Computed values

- GeSiO3 [No. 13]: r²SCAN me* 1.50 m₀
- TiSiC2 [P63mc], +1.5% uniaxial strain along [11-20]: PBEsol me* 0.66 m₀
- C6H4F8N2O6 [P-1], -1% uniaxial strain along [100]: r2SCAN+rVV10 (remark: doubtful) me* 8.34 m₀
- BNH2 [P43212], at 1 GPa: LDA me* 1.43 m₀
- Ga2B2P3Sb [No. 160], +4.5% (0001) biaxial strain, out-of-plane dimension fixed: HSE06 me* 0.20 m₀
- SbGaBr6 [No. 148]: PBEsol me* 1.20 m₀
- ScInAlN3 [No. 156], +1.2% uniaxial strain parallel to [0001]: r²SCAN me* 0.29 m₀
- silver gallium sulfide (AgGaS2) [No. 156]: GLLB-SC (remark: doubtful: the cells may differ in a second way, such as a distortion that only some of them made, so their differences needn't come from the stated change) me* 0.34 m₀
- Sr2TaNO3 [Immm], at 6 GPa: PBEsol (remark: doubtful) me* 0.23 m₀
- BaBiTe2F [C2/m]: rVV10 me* 0.29 m₀
- NaCu2VS4 [No. 111]: PBEsol me* 2.78 m₀
- Pb2FeH6 [No. 225]: optPBE-vdW me* 0.68 m₀
- C6BrCl2N3O6 [No. 5], at 1.5 gigapascals: r2SCAN+D3(BJ)-ATM (remark: doubtful) me* 6.41 m₀
- ruthenium tetroxide (RuO4) [No. 15], (100) in-plane biaxial strain of -3%: rev-vdW-DF2 me* 2.35 m₀
- In3GaAl3P7 [No. 160]: SCAN me* 0.16 m₀
- ordered Rb0.5K0.5CuC2 [No. 115], at 2 gigapascals: HSE06 me* 0.40 m₀